DFT results

| crystal | space group | theory | V/N [Å³/atom] |
|---|---|---|---|
| trigonal BiC₃Pd₅ | P312 | DFT-r2SCAN | 14.3 |
| RbInGeCl6 | P21 | DFT-r2SCAN | 31.7 |
| Cu2Ni2O5 | C2/m | r²SCAN+U | 9.7 |
| KCu2F6 | Ima2 | r²SCAN+rVV10 | 14.2 |
| Ti3V2Mo3C8 | P63/mmc | DFT-r2SCAN | 9.8 |
| Hf2ON2 | C2/c | DFT-HSE06 | 12.5 |
| trigonal B₃Br₂N₃Sb₂Te₂ | P321 | r²SCAN+rVV10 | 22.2 |
| orthorhombic CuMnPt | Pmm2 | DFT-r2SCAN | 13.7 |